1. pyrite-type palladium diselenide, +0.75% biaxial strain in the (001) plane: PBEsol+DMFT theoretical Eg 0.0 eV [experiment: unstrained PdSe2 (Pbca): band gap 0.4 eV (thermal gap)]
2. barium tin sulfide BaSnS2 (Pm, #6): PBEsol+D3 theoretical Eg 0.6 eV [experiment: BaSnS2 (monoclinic, P21/c): band gap 2.4 eV]
3. titanium copper boride Ti2CuB2 (Cmmm, #65): HISS+SOC theoretical Eg 0.0 eV
4. Ca-Mg-Ag-Y compound CaMgAgY (F-43m, #216): rMS-RPBEl theoretical Eg 0.0 eV
5. Cu2MgGeTe2Se2 (Fmm2, #42): GW (G₀W₀@r2SCAN) theoretical Eg 0.6 eV
6. La-Y-Ga-Sn compound LaYGaSn (Amm2, #38): SCAN theoretical Eg 0.0 eV
7. ZnTe (F-43m): DD-r2SCANH theoretical Eg 2.4 eV [experiment: band gap 2.3 eV (zincblende)]
8. MgCu2GeTe4 (I-42m, #121): MS2 theoretical Eg 0.3 eV
9. zirconium niobium rhenium sulfide ZrNb2ReS8 (P3m1, #156), -0.8% biaxial strain in the (0001) plane: HSE06+D3(BJ) theoretical Eg 0.0 eV
10. La-Ru-Zn compound LaRuZn (P-6m2, #187): OFR2 theoretical Eg 0.0 eV
11. disodium selenate (I-42m, #121): HSE06 theoretical Eg 5.8 eV
12. rock-salt rubidium iodide (Fm-3m, #225): DD-PBE0 theoretical Eg 6.3 eV [experiment: band gap 6.1 eV (rocksalt)]
13. Ca5SrP3At3 (Cm, #8), at 1.5 GPa: DD-r2SCANH theoretical Eg 2.9 eV
14. indium gallium phosphide In2Ga3P5 (I-4m2, #119): PBEsol+D3 theoretical Eg 1.2 eV [experiment: Ga0.6In0.4P (alloy, F-43m): band gap 1.85 eV (approximate, 30-35 nm film made by In ion implantation into GaP(111) and annealing)]
15. RbKScF5 (Pmmm), on the lattice of RbKAlF5: AM05 theoretical Eg 6.7 eV
16. L21 AlCo2Ti, -1% uniaxial strain along [110]: LDA theoretical Eg 0.0 eV